First-principles data

an N vacancy near the interface of Al2O3 on GaN(0001), 0.9 Å into the GaN from interface 2, the N face, (000-1), of GaN against Al2O3, at a site bonded to 1 Al + 3 Ga by HSE06 (remark: one site in one model; a metastable level; not converged with the cell's size; this method missed its lab check; includes rebonding) -> vertical level above valence band of GaN (charge +3 to +2) 1.89 eV, relaxation energy after the vertical transition (charge +3 to +2) 1.06 eV, vertical level above valence band of GaN (charge +2 to +3) -0.19 eV, relaxation energy after the vertical transition (charge +2 to +3) 1.02 eV, mass-weighted displacement ΔQ between the charge states (+3/+2) 4.7 amu^½ Å
V_N near the Si3N4/GaN interface on the polar faces of GaN, Ga-face (0001) GaN/a-Si3N4 interface 1, site 1.5 Å into the Si3N4, bonded to 1 Ga + 2 Si by HSE06 (remark: one site in one model; a metastable level; the defect moves or rebonds away from this site; this method missed its lab check) -> vertical level above valence band of GaN (charge +1 to 0) 3.69 eV, relaxation energy after the vertical transition (charge +1 to 0) 1.11 eV, vertical level above valence band of GaN (charge 0 to +1) 1.52 eV, relaxation energy after the vertical transition (charge 0 to +1) 1.05 eV, mass-weighted displacement ΔQ between the charge states (+1/0) 4.3 amu^½ Å